optB88-vdW predicts that CuCl (P4/nmm) has a theoretical energy gap of 1.07 eV. Measurements on CuCl (phase not stated) find a band gap of 3.4 eV (4.2 K, direct).
PBE predicts that WTi (Pm-3m, no. 221) (+1.2% uniaxial strain parallel to [111]) has a cell volume per atom of 16.1 A^3/atom.
PBEsol gives MoV3Se8 (C2/m) a cell volume per atom of 18.5 A^3/atom.
PET-OMAD-S (machine-learned potential) predicts that scandium tantalate (P-4m2, no. 115) (4 GPa) has a cell volume per atom of 10.2 A^3/atom.